## C5H3NI2 [Fmm2]
r²SCAN+rVV10 results
shear modulus: 5 GPa
Young's modulus of elasticity: 13 GPa

## (010) Nb4O5 surface [Cmmm, orthorhombic], slab: large
RPBE results
RPBE adsorption energy of CO: -0.723 eV